## La3FeO6 (Cmc21)
HSE06 results
maximum local magnetic moment: 3.76 μ_B
spontaneous magnetization: 0.37 T
magnetic energy difference ΔE = E_other − E_FM (lowest-energy other order): 0.0 meV per magnetic atom

## Rb₂CrF₆ (I4/mmm, #139)
r2SCAN results
remark: the magnetic order is undecided
maximum local magnetic moment: 1.60 μ_B
spontaneous magnetization: 0.15 T
magnetic energy difference ΔE = E_other − E_FM (lowest-energy other order): -1 meV per magnetic atom

## TiMn₂Ga₅ (I4/mmm, #139)
r2SCAN results
maximum local magnetic moment: 3.14 μ_B
spontaneous magnetization: 0.59 T
magnitude of the spin polarization at the Fermi level: 20 %
magnetic energy difference ΔE = E_other − E_FM (lowest-energy other order): 14 meV per magnetic atom

## SrCoRuO₅ (P2₁/c, #14)
HSE06 results
maximum local magnetic moment: 1.73 μ_B
spontaneous magnetization: 0.00 T

## Cu3MoSe4 (P-43m)
r2SCAN+rVV10 results
maximum local magnetic moment: 0.62 μ_B
spontaneous magnetization: 0.07 T
magnitude of the spin polarization at the Fermi level: 100 %
magnetic energy difference ΔE = E_other − E_FM (lowest-energy other order): 12 meV per magnetic atom

## L21 Fe₂TiAl
r2SCAN results
maximum local magnetic moment: 1.88 μ_B
spontaneous magnetization: 0.27 T
magnitude of the spin polarization at the Fermi level: 67 %
magnetic energy difference ΔE = E_other − E_FM (lowest-energy other order): 64 meV per magnetic atom
experiment: Fe2TiAl (phase not stated): saturation moment per atom = 0.0275 μB (4.2 K)

## Fe₈Co₂Ge (C2/m, #12)
r2SCAN results
maximum local magnetic moment: 2.86 μ_B
spontaneous magnetization: 2.24 T
magnitude of the spin polarization at the Fermi level: 34.5 %
magnetic energy difference ΔE = E_other − E_FM (lowest-energy other order): 62 meV per magnetic atom

## Sc₅Te₂ (Cmcm, #63)
r2SCAN results
remark: the magnetic order is undecided
maximum local magnetic moment: 0.47 μ_B
spontaneous magnetization: 0.08 T
magnitude of the spin polarization at the Fermi level: 5 %
magnetic energy difference ΔE = E_other − E_FM (lowest-energy other order): 0.0 meV per magnetic atom